Calculated properties

MoO2F2* → MoOF2* + O* on Mo(110) precovered with 10.7 Si/nm², 1.12 nm² cell by rev-vdW-DF2 (remark: this method missed its lab check on clean surfaces' barriers; the barrier may be too high, as the path starts above the reactants' lowest state; the clean surface was searched harder than the layer) → E_TS(covered) − E_TS(clean), both relative to the gas phase 2.78 eV
the reaction Rh(C2H4)2(acac)* → Rh(C2H4)2* + acac* on Rh(111) precovered with 5.7 NH per nm², 1.57 nm² cell, acac: acetylacetonate by rev-vdW-DF2 (remark: this method missed its lab check on clean surfaces' barriers; the barrier may be far too high, as the path may not begin at the reactant's lowest pose; it binds differently on the clean surface) → E_TS(covered) − E_TS(clean), both relative to the gas phase 1.83 eV
cleavage of N2O* into NO* and N* on the (0001) face of ruthenium predosed with 3.1 Me-amd per square nanometre, 1.59 nm² cell, Me-amd: N,N'-dimethylacetamidinate by optB88-vdW//rev-vdW-DF2 (remark: the same calculation in rev-vdW-DF2 missed its lab check on clean surfaces' barriers; the clean surface's cell may differ in width) → E_TS(covered) − E_TS(clean), both relative to the gas phase 0.12 eV
cleavage of CH3CH2OH* into CH2CH2OH* and H* on the (111) face of iridium predosed with 2.5 Me-amd per square nanometre, 1.61 nm² cell, Me-amd: N,N'-dimethylacetamidinate by r2SCAN+rVV10//rev-vdW-DF2 (remark: the same calculation in rev-vdW-DF2 missed its lab check on clean surfaces' barriers; it binds differently on the clean surface; the clean surface's cell may differ in width) → E_TS(covered) − E_TS(clean), both relative to the gas phase 0.51 eV
reaction AlH3(N(CH3)3)* → AlH2(N(CH3)3)* + H* on Al/Ni-terminated NiAl(110) precovered with 3.7 (Cp) per nm², 1.64 nm² cell by rev-vdW-DF2 (remark: this method missed its lab check on clean surfaces' barriers; the layer rearranges into a higher form than its reference, and a lower one may exist; the clean surface's cell may differ in width) → E_TS(covered) − E_TS(clean), both relative to the gas phase 0.86 eV